In the lab, V3AsN (filled Re3B type, Cmcm) shows a band gap of 0 eV (a metal, no gap). PBEsol+DMFT at 600 K with a fixed double counting, paramagnetic gives V3AsN (space group Cmcm) (double counting: fixed, kelvin: 600) a DMFT gap in the paramagnetic phase of 0.0 eV, a DMFT mass enhancement 1/Z of 1.3, a Sommerfeld constant per formula unit calculated within DMFT of 14.9 mJ/(mol K²), a largest long-lived local moment along one axis in paramagnetic DMFT of 0.3 Bohr magnetons and a largest equal-time local moment along one axis in DMFT of 1.87 Bohr magnetons. PBEsol+DMFT at 600 K with a fixed double counting, paramagnetic predicts that orthorhombic Ni₃Sb has a DMFT gap in the paramagnetic phase of 0.0 eV, a DMFT mass enhancement 1/Z of 1.5, a Sommerfeld constant per formula unit calculated within DMFT of 9.9 mJ/(mol K²), a largest equal-time local moment along one axis in DMFT of 0.97 Bohr magnetons and a largest long-lived local moment along one axis in paramagnetic DMFT of 0.1 Bohr magnetons. PBEsol+DMFT at 600 K with a fixed double counting, paramagnetic gives Al₉Mn₈Si₇ (space group P4mm) a DMFT gap in the paramagnetic phase of 0.0 eV, a DMFT mass enhancement 1/Z of 2.0, a Sommerfeld constant per formula unit calculated within DMFT of 30.5 mJ/(mol K²), a largest equal-time local moment along one axis in DMFT of 2.07 Bohr magnetons and a largest long-lived local moment along one axis in paramagnetic DMFT of 1.0 Bohr magnetons. PBEsol+DMFT at 600 K with a fixed double counting, paramagnetic gives Cr₂Se₂Cl (space group Pnma) (double counting: fixed, kelvin: 600) a DMFT gap in the paramagnetic phase of 0.0 eV, a largest long-lived local moment along one axis in paramagnetic DMFT of 4.0 Bohr magnetons and a largest equal-time local moment along one axis in DMFT of 4.10 Bohr magnetons. When Co2NiS4 (Fd-3m) is measured, the band gap is 0 eV (spinel, metallic, no gap). PBEsol+DMFT at 600 K with a fixed double counting, paramagnetic gives thiospinel Co₂NiS₄ a DMFT gap in the paramagnetic phase of 0.0 eV, a DMFT mass enhancement 1/Z of 1.3, a Sommerfeld constant per formula unit calculated within DMFT of 10.1 mJ/(mol K²), a largest equal-time local moment along one axis in DMFT of 1.35 Bohr magnetons and a largest long-lived local moment along one axis in paramagnetic DMFT of 0.1 Bohr magnetons. PBEsol+DMFT at 600 K with a fixed double counting, paramagnetic gives TiMn (space group Pm-3m) (double counting: fixed, kelvin: 600) a DMFT gap in the paramagnetic phase of 0.0 eV, a DMFT mass enhancement 1/Z of 1.5, a Sommerfeld constant per formula unit calculated within DMFT of 10.8 mJ/(mol K²), a largest long-lived local moment along one axis in paramagnetic DMFT of 0.6 Bohr magnetons and a largest equal-time local moment along one axis in DMFT of 2.06 Bohr magnetons. Experimentally, Cr2O3 (R-3c) has a band gap of 3.3 eV (mostly optical). PBEsol+DMFT at 600 K with a fixed double counting, paramagnetic predicts that Cr₂O₃ (space group R3̄c) (double counting: fixed, kelvin: 600) has a DMFT gap in the paramagnetic phase of 2.0 eV, a largest long-lived local moment along one axis in paramagnetic DMFT of 2.9 Bohr magnetons and a largest equal-time local moment along one axis in DMFT of 3.05 Bohr magnetons. PBEsol+DMFT at 600 K, paramagnetic predicts that FeO₂ (space group P2/c) (double counting: following, kelvin: 600) has a DMFT gap in the paramagnetic phase of 0.8 eV, a largest long-lived local moment along one axis in paramagnetic DMFT of 4.5 Bohr magnetons and a largest equal-time local moment along one axis in DMFT of 4.56 Bohr magnetons.